Calculations on barium vanadium selenide (BaVSe3) in P6_3/mmc, #194 (↑↓↑↓ spin stacking of (0001) planes) with DFT-LDA (remark: doubtful: it includes the strain energy of another functional's geometry) yield an energy relative to the ferromagnetically initialized configuration of 9.97 meV per V atom.